Simulation summary

According to SevenNet-0+D3(BJ) (machine-learned potential), an Ir-on-Cu substitution in stannite-type Cu2ZnGeTe4 (sublattice concentration 1/8) has a substitution energy E_sub of 0.48 eV.
In experiments on TaSe2 (2H, P63/mmc), the density is 8.66 g/cm³. At the rVV10 level, TaSe2 in C2/m shows an a-axis lattice constant of 6.114 angstrom, a b of 3.526 angstrom, a c-axis lattice parameter of 12.97 angstrom, a ρ of 8.163 g/cm³, a mean nearest-neighbour distance of 2.632 angstrom and an average distance from Se to its 3 nearest neighbors of 2.633 angstrom.
At the PBEsol level, the neutral Ni vacancy (site 1 of 2) in CuNi2GeO6 in R3, rhombohedral (40-atom supercell, referenced to the pure elements) (remark: doubtful: the cells may be in different spin or electronic states, so their differences needn't come from the stated change) shows a formation enthalpy of 2.56 eV.
According to HSE06, a Ru-on-Ir substitution (site 1 of 2) in Ti2MnIr2NiAl2 in P-4m2, tetragonal (sublattice concentration 1/8) has a substitution energy E_sub of 0.81 eV.
According to r2SCAN+D3(BJ), the neutral Se vacancy (site 4 of 5) in ordered GaSe0.625S0.375 in P3m1, trigonal (48-atom supercell, referenced to the pure elements) has a formation enthalpy of 3.02 eV.
According to PBEsol, In2V2O7 in C2/m, monoclinic has a mean atomic volume of 13.3 Å³ per atom.
According to r2SCAN-L, a substitutional Au impurity in hexagonal close-packed nickel (sublattice concentration 1/36) (remark: doubtful: it includes the strain energy of another functional's geometry) has a substitution energy E_sub of 0.80 eV.
According to PBEsol, Hf3TiMn3Ir in Pmmm, orthorhombic has a ΔEf of -0.38 eV/atom.
At the r2SCAN+SOC level, the (100) surface of Sr2GaSbP in P21/m (7.0 Å film) (remark: doubtful) shows a vacuum work function of 2.79 eV.
At the r2SCAN+rVV10 level, a Sn-on-In substitution (site 2 of 3) in BiIn3Se6 in P21/m, monoclinic (sublattice concentration 1/12) (remark: doubtful) shows a total magnetic moment per cell of 0.333 μ_B and a largest single-site spin moment (m_max) of 0.064 μ_B.
According to r2SCAN+SOC, Ca substituting for Sr in Sr2MgGa3Al4 in C222 (1 in 6) has a DOS within ~0.4 eV of EF of 0.241 states/eV per atom.
According to PET-OMat-S (machine-learned potential), a NiSbO2(110) slab in C2221, orthorhombic (t_film = 8.8 Å) has a surface energy of 0.22 J/m².
According to MACE-MPA-0 (machine-learned potential), RuRh2Co in R-3m, rhombohedral has a mean atomic volume of 13.5 Å³ per atom.
At the r2SCAN level, the neutral Cl vacancy in CsMnBiCl6 in P312, trigonal (27-atom supercell, referenced to the pure elements) shows a formation enthalpy of 2.93 eV.
According to PBEsol, a Nb5Se4(101) slab in I4/m, tetragonal (t_film = 12.9 Å) has a vacuum work function of 3.81 eV.
According to HSE06, the neutral N vacancy (next to 2 Hf, 2 Ti and 2 Zr) in ordered Hf0.375Zr0.375Ti0.25N in Cm, monoclinic (calculated in a cell of 48 atoms) has a DOS within ~0.4 eV of EF of 0.301 states/eV per atom.
At the MACE-MPA-0 (machine-learned potential) level, a neutral Mn vacancy (next to 2 Al, 6 Ga and 4 Mn) in Mn3Ga2Al in Cmmm (36-atom cell, from the pure elements) (remark: doubtful: it relaxed to a cell whose proportions differ from the given one's by over 8%) shows a formation enthalpy of 0.72 eV.
According to HISS, NbBr2I2 in Immm, orthorhombic has a calculated largest energy gap near the Fermi level of 2.170 eV and a calculated HOMO-LUMO energy gap ΔEHL of 2.170 eV.
At the HSE06 level, the (10-10) surface of TiNi3Zn2 in P-3m1 (10.6 Å film) shows a calculated electronic band gap of 0.00 eV.
At the PBEsol level, an As-on-N substitution (site 1 of 6) in Ta3Nb4CN6 in P3m1, trigonal (4.17% As doping) shows a DOS within ~0.4 eV of EF of 0.272 states/eV per atom.
At the HSE06+D3 level, a sheet of KSnFBr2 in P21/m (1 layer) shows a mean nearest-neighbour distance of 2.560 angstrom, a thickness between the outermost atoms of 6.194 angstrom, an a-axis lattice constant of 4.248 angstrom and a b of 7.838 angstrom.
At the PET-MAD-S 1.6 (machine-learned potential) level, a MgTi4N5(010) slab in Immm, orthorhombic (t_film = 4.2 Å) shows a surface energy of 1.45 J/m².
According to r2SCAN+rVV10, a Hf3Cu(110) slab in P4/mmm, tetragonal (t_film = 6.6 Å) has a vacuum work function of 4.04 eV.
According to PBEsol, the (11-20) face of calcium nitride (Ca3N2) in P-3m1, trigonal (t_film = 5.8 Å) has an ionization potential of 2.94 eV.